[DD-PBE0 on HSE06 geometries] Mg1 O1, N-N pair (N_O–N_O), charge +3, spin 1/2, about C2v symmetry, nucleus: Mg with 4 O at 1.89 to 2.11 Å and 2 N at 1.98 to 2.54 Å, 2.54 Å from the atom with the most spin, mean of 2 alike: quadrupole coupling eQVzz/h of ²⁵Mg = -6.00 MHz, net spin on the atom (in its Voronoi cell) = 0.024 electrons
[HSE06] m-ZrO2, vacancy-Mg pair (V_O–Mg_Zr), charge +1, spin 1/2, on the O site with 3 Zr at a mean 2.09 Å, about C1 symmetry, nucleus: Mg with 6 O at 2.06 to 2.19 Å, part of the defect, 2.19 Å from the atom with the most spin (remark: this charge is never the stable one): quadrupole coupling eQVzz/h of ²⁵Mg = -8.55 MHz, field-gradient asymmetry η = 0.62, net spin on the atom (in its Voronoi cell) = -0.003 electrons, net s spin on the atom (in its PAW sphere) = -0.001 electrons, net p spin on the atom (in its PAW sphere) = -0.001 electrons